DFT results

## tetragonal ZnTiGa₂ [P4/mmm]
MS-B86bl results
average volume per atom: 14.9 A^3/atom

## rhombohedral Hf₂TaNb₃N₆ [R32]
DFT (r2SCAN) results
lattice parameter a: 5.221 Å
lattice parameter c: 16.68 Å
density: 11.39 g/cm3
mean nearest-neighbour (NN) spacing: 2.213 Å